Simulation summary

compound  space group  case  functional  remark  result
amorphous In-Ga oxide (In:Ga = 1:5)  -  O atom (bonded to 4 Ga; to 3 Ga without the defect; 3.89 Å from the defect) at interstitial H (charge +1; as a hydroxyl; nearest metals Ga at 2.4 Å, Ga at 2.5 Å, Ga at 2.9 Å, In at 3.0 Å and Ga at 3.1 Å)  LAK on r2SCAN geometries  such values missed their lab check; a learned potential made the glass; includes a lasting rearrangement of the glass  electric quadrupole coupling constant C_Q of the O-17 nucleus 2.76 MHz
bixbyite yttrium sesquioxide  -  N_O–N_O center, charge +1, spin 1/2, about C2 symmetry, nucleus: Y with 5 O at 2.23 to 2.30 Å and 1 N at 2.46 Å, 2.46 Å from the atom with the most spin, mean of 4 alike  DD-PBE0 on HSE06 geometries  the isotropic part lacks core polarization  ⁸⁹Y isotropic hyperfine coupling constant -22.7 MHz; anisotropic ⁸⁹Y hyperfine parameter b (A∥ = a + 2b) -2.57 MHz
nitrogen vacancy near the interface of (0001)-oriented GaN with Al2SiO5  -  0.8 Å into the GaN from interface 2, the N face, (000-1), of GaN against Al2SiO5, at a site bonded to 3 Ga + 1 Si, Fermi level at the VBM of GaN, against N2 molecules  r2SCAN  one site in one model; not checked against measurements  E^f (q = -1) 6.16 eV; E^f (q = -2) 9.65 eV
the aqueous cleavage of the Si-N bond of Si(NH2)3-NH2 (a cluster model of silicon nitride) by H3PO4  -  6 further explicit waters, etchant at 1 mol/L, associative path  ωB97M-V/C-PCM//B3LYP-D4  this method missed its lab check; ωB97M-V's Si-N barriers are far below those from measured etch rates  maximum Gibbs energy rise from the reactants or any minimum to a later transition state at 25 °C 36.1 kJ mol⁻¹; log10 k (Eyring, per bond, k in s⁻¹, 25 °C, 1 M etchant) 6.5
α-cristobalite SiO2(101) slab bearing 4.9 single silanols (≡Si-OH) per square nanometer of surface  -  band of the Si-O stretch of OH bonded to Si (mixed with the motion of the slab's own bonds; bend of OH bonded to Si; the lower in wavenumber of 2 such; one mode per cell) at the reacting site before the step Zn-O-H* + Hf(NMe2)4 → Zn-O-Hf(NMe2)3* + HNMe2 (earlier: ZnMe2 binds at O-H and loses Me as CH4, then H2O replaces the grafted group's Me with OH, releasing CH4), lateral cell size 1.6 nm²  r2SCAN+rVV10  -  average length of the stretching bonds 1.628 angstrom; longitudinal Cartesian force constant between the bonded atoms 26.6 eV/Å²; assigned motion's contribution to the vibrational band 66 %
Ir_Ru in RuAl(110) (Al/Ru-terminated, site depth 2.1 Å)  -  -  rev-vdW-DF2  -  Δz of Ir from the topmost clean-surface atoms (positive outward) -2.13 angstrom; displacement Δr of Ir from its nominal lattice site 0.01 angstrom; Ir–Al NN distance 2.59 angstrom; Ir–Ru NN distance 2.98 angstrom; Ir Bader charge -2.32 e; maximum atomic displacement d_max in the host 0.02 angstrom
clean (-111)-oriented monoclinic ZrO2 surface  -  C atom (in C5HF6O2; bonded to O and 2 C; one of 2 alike) of reacted hexafluoroacetylacetone (enol) (split into C5HF6O2 (on Zr) and H (on O)), adsorption density 0.75 nm⁻²  r2SCAN ΔSCF on r2SCAN+rVV10 geometries  not checked against measurements; other products may be lower  initial-state part of the C 1s shift (relative to C bonded to O and 2 C in gaseous Hhfac, a mean over 2 such atoms) 0.10 eV
bare NiAl(110)  -  ordered monolayer of the thiol C12H23F3S (R-SH → RS* + ½ H2, R = 12,12,12-trifluorododecyl), 2.89 molecules per nm², 1 per cell  BEEF-vdW on rev-vdW-DF2 geometries  this kind of calculation missed its lab check; such changes were mostly too negative  work function shift ΔΦ on coating -0.12 eV
B-Nb2O5  C2/c  interstitial Ta  HSE06  a lower state may be missing; spin-orbit coupling matters here, and is left out; less sure for a partly filled d or f shell; an unsure finite-size correction; the host's gap is unsure; the guest may have taken a host atom's site; this method missed its lab check  (5+/3+) thermodynamic transition level below the conduction band edge 0.59 eV
Ta (elemental tantalum)  Im-3m, No. 229  substitutional Zn on the Ta site at the 1/2⟨111⟩ screw dislocation, b = 1/2⟨111⟩, line direction ⟨111⟩, defect spacing of 8.5 Å along the line  r2SCAN on PBEsol geometries  this method missed its lab check  Eb to the dislocation, positive if attractive 0.30 eV
oxidative reaction of the HO2⁻ ion with the Ge–Ge linkage of Ge(GeH3)(OH)F–GeH3 (a molecular model of germanium) in aqueous medium  -  3 additional explicit water molecules, 1 M etchant, stepwise oxidation  ωB97M-V/SMD//B3LYP-D4  this method missed its lab check  electronic complexation energy (reactant complex minus separated reactants) -54.3 kJ mol⁻¹; electronic energy of the first transition state (Ge-O bond formation) relative to the separated reactants -41.1 kJ mol⁻¹; relative electronic energy of the adduct intermediate (separated reactants set to zero) -82.1 kJ mol⁻¹; product complex (PC) electronic energy relative to infinitely separated reactants -459.2 kJ mol⁻¹
splitting of surface-bound SiICH3 into surface-bound CH3 and SiI on the Si-terminated (210) face of HfSi (b shortest, a longest)  -  -  harmonic transition-state theory on r2SCAN+rVV10//rev-vdW-DF2  the same calculation in rev-vdW-DF2 missed its lab check on barriers  log10 of the forward rate constant in s⁻¹ at 200 °C -2.4; log10 of the forward rate constant in s⁻¹ at 300 °C 0.3; log10 of the forward rate constant in s⁻¹ at 400 °C 2.2; log10 of the backward rate constant in site⁻¹ s⁻¹ at 300 °C and unit coverages 7.7
surface reaction CH3CCHC* → CH2CCHC* + H* over θ-CuAl2(101) (Al/Cu termination)  -  -  harmonic transition-state theory on RPBE//rev-vdW-DF2  -  log10 of the forward rate constant in s⁻¹ at 200 °C -3.1; log10 of the forward rate constant in s⁻¹ at 300 °C -0.3; log10 of the forward rate constant in s⁻¹ at 400 °C 1.7; log10 of the backward rate constant in site⁻¹ s⁻¹ at 300 °C and unit coverages 6.3
beryllium and hafnium co-doped zinc blende GaN, 12.5 at.% Be and 12.5 at.% Hf on the cation sublattice  -  fully relaxed, single Ga36Be6Hf6N48 SQS  r2SCAN+rVV10  -  cell volume divided by the number of cation sites 22.57 Å^3
wet-etch step in which HF in water breaks the Ti-O bond of the TiO2 cluster model Ti(OH)2F-OTi(OH)3  -  pathway with the entering group first bound to the metal, at 1 M etchant with 3 more explicit waters  r2SCAN-D4/SMD//B3LYP-D4  this method missed its lab check; the metal has fewer neighbors than in many solids, so may react far more easily than its film; the metal may hold too few waters; ωB97M-V's barriers on metals are below measured ones; forms with a further bridge, which can be much lower, were left out  maximum Gibbs energy rise from the reactants or any minimum to a later transition state at 25 °C 57.7 kJ mol⁻¹; log10 k (Eyring, per bond, k in s⁻¹, 25 °C, 1 M etchant) 2.7
amorphous Ga2O3  -  Ga atom (bonded to 4 O; 3.55 Å from the defect) at an O vacancy holding two H (charge +2; as one H on metal and a hydroxyl; the missing O was bonded to 3 Ga; nearest metals Ga at 1.7 Å, Ga at 2.1 Å, Ga at 2.9 Å, Ga at 3.3 Å and Ga at 3.4 Å)  r2SCAN  not checked against measurements; a learned potential made the glass; without the cell's charged background, about 0.2 eV higher per unit of positive charge; with the core hole its sign may differ  initial-state Ga 1s core-level shift (CLS) from the mean Ga binding energy in the defect-free film 0.47 eV; initial-state ΔBE(Ga 1s) vs. the same atom without the defect 0.06 eV